| Compound | Symmetry | Theory | Remark | Phonon-limited resistivity at 373 K (along a) [μΩ cm] | Phonon-limited resistivity at 373 K (along b) [μΩ cm] | Phonon-limited resistivity at 373 K (along c) [μΩ cm] | Phonon-limited resistivity at 373 K (averaged over directions) [μΩ cm] |
|---|---|---|---|---|---|---|---|
| Pd3Be | Cmcm | PBEsol + Boltzmann transport | the same calculation in r2SCAN missed its lab check | 5.32 | 9.56 | 12.8 | 8.09 |